transition-state theory on optB88-vdW//r²SCAN+rVV10 (no better than guessing on published processes) run on bare W(110) as against amorphous HfO2 with 6.7 × 10¹⁴ OH/cm², initial uptake of WF6 with no inhibitor, precursor at 10 Pa (remark: r2SCAN+rVV10 missed its lab check on sticking probabilities; first steps on ideal surfaces, not a film's selectivity; one patch of a glass that a learned potential made; this approach missed its lab check on selectivity; uptake on HfO2 may be too high) finished: log10[uptake rate on W(110) / uptake rate on HfO2] at 250 °C = 0.0, log10[uptake rate on W(110) / uptake rate on HfO2] at 400 °C = 0.0, log10[uptake rate on W(110) / uptake rate on HfO2] at 550 °C = 0.0